Computed values

cubic SrTiO3 (Pm-3m) with a 3.7% Si fraction on the Ti sublattice (6.2×10²⁰ cm⁻³), periodic neutral impurities, r2SCAN lattice of the undoped host, spin-orbit coupling neglected / LAK on r2SCAN geometries (remark: not checked against measurements) / theoretical band gap of the undoped host 2.488 eV / theoretical gap between the doped cell's filled and empty bands (at the sampled k-points) 2.435 eV
α-cristobalite SiO2 (101) with a trimethylsiloxy grafting density of 2.4 nm⁻² and a surface OH density of 2.4 nm⁻², C atom (in a molecule with no bond to the surface; bonded to 3 H and N; one of 6 alike) of intact adsorbed SiH(NMe2)3, surface coverage 0.61 nm⁻² / HSE06 ΔSCF on r2SCAN+rVV10 geometries (remark: its lab check passed, but had no case like this; one of several forms of this termination) / core-level C 1s binding energy (from the vacuum level of the adsorbate-free surface, calibrated to one measured line) 290.34 eV
Rh(CH2CHCH2) adsorbed on the Si-terminated (011) surface of MnP-type RhSi (axes b < a < c) with 15.2 Si per nm² adsorbed beforehand, surface cell area 1.58 nm² / RPBE//rev-vdW-DF2 (remark: the same calculation in rev-vdW-DF2 missed its lab check on clean surfaces) / formation energy (against Rh(s), CH4(g) and H2(g)) 2.28 eV / change in adsorption energy from the clean surface (positive if weaker) -0.54 eV
the reaction SiH4* → SiH3* + H* on Co/Si-terminated CoSi(100) precovered with 13.7 Si per nm², 1.17 nm² cell / RPBE//rev-vdW-DF2 (remark: it binds differently on the clean surface; the clean surface's value is doubtful) / energy of the transition state less that on the clean surface, both relative to the gas 1.43 eV